First-principles data

| Formula | System | Method | Remark | Result |
|---|---|---|---|---|
| monoclinic HfO2 | Zr_Hf–Mg_Hf center, defect charge of -2 | r²SCAN | such values missed their lab check, which had only other elements | initial-state Hf 4f binding-energy shift from the perfect crystal (one atom 3.0 Å from the defect's centre) -0.56 eV |
| hafnon (HfSiO4) | Y_Hf–P_Si center, defect charge of -2 | r²SCAN | such values missed their lab check, which had only other elements | initial-state Hf 4f binding-energy shift from the perfect crystal (one atom 3.7 Å from the defect's centre) -1.00 eV; initial-state Hf 4f binding-energy shift from the perfect crystal (one atom 4.3 Å from the defect's centre) -1.19 eV |